DFT results

Crystal; System; Theory; Remark; Minimum energy thermochemically required for the reaction at 0 K [eV]
the gas-phase dissociative ionization e⁻ + InMeF(dmp) → InMe(dmp)⁺ + F + 2 e⁻; dmp: 3-dimethylaminopropyl; PBE0-D3(BJ)//ωB97X-D3(BJ); not checked against measurements; 10.17
gas-phase DI channel e⁻ + AlBrI2 → 2e⁻ + AlI2⁺ + Br; -; CCSD(T)//ωB97X-D3(BJ); not checked against measurements; 11.27
gas-phase ion-pair formation e⁻ + SiPh(OMe)2 → Si(OMe)2⁺ + Ph⁻ + e⁻; -; B2GP-PLYP-D3(BJ)//ωB97X-D3(BJ); not checked against measurements; 9.57
the gas-phase dissociative electron attachment e⁻ + InMeF(dmp) → InF(dmp)⁻ + CH3; dmp: 3-dimethylaminopropyl; B2GP-PLYP-D3(BJ)//ωB97X-D3(BJ); not checked against measurements; 1.29
gas-phase dissociative ionization e⁻ + InMe(SiMe3) → In(SiMe3) + CH3⁺ + 2 e⁻; -; ωB97M-V//ωB97X-D3(BJ); not checked against measurements; 11.21
electron-impact ion-pair formation from gas-phase In(CF3)2 yielding In(CF3)⁺ and CF3⁻; -; ωB97M-V//ωB97X-D3(BJ); not checked against measurements; 7.19
the gas-phase dissociative ionization e⁻ + ZrMeCl → ZrCl⁺ + CH3 + 2 e⁻; -; r2SCAN-D4//ωB97X-D3(BJ); "not checked against measurements; a ground state's spin is unsure"; 9.56
gas-phase dissociative ionization e⁻ + GeMe(OH)2 → Ge(OH)2 + CH3⁺ + 2 e⁻; -; r2SCAN-D4//ωB97X-D3(BJ); not checked against measurements; 11.13